Computed values

- Au5HfMg4 [P4/mmm]: r²SCAN NN Mg–Au separation 2.83 Å, NN Hf–Au separation 2.92 Å
- B2 ErSb: r²SCAN+rVV10 (remark: elastically unstable) crystal density 9.18 g cm⁻³